First-principles data

HSE06 on r2SCAN geometries gives an O atom (bonded to 2 In and 1 Ga; 3.80 Å from the defect) at an O vacancy (charge 0; the missing O was bonded to 3 In; nearest metals In at 1.7 Å, In at 1.8 Å, In at 2.1 Å, Zn at 3.1 Å and In at 3.2 Å) in amorphous InGaZnO4 (remark: such values missed their lab check; a learned potential made the glass) a ¹⁷O quadrupole coupling constant (C_Q) of 5.83 MHz.